Simulation summary

Within r2SCAN+D3(BJ), Ba$_3$MoO$_6$ in No. 12 is found to have a lowest zone-centre optic mode frequency (negative when imaginary) of 70.09 1/cm, a mean electronic dielectric constant ε$_∞$ of 4.487 and a directionally averaged long-wavelength refractive index of 2.118. Cu$_2$IrMg in No. 123 was studied in PET-OMat-S (machine-learned potential), where its lowest zone-centre optic mode frequency (negative when imaginary) equals 154.0 1/cm.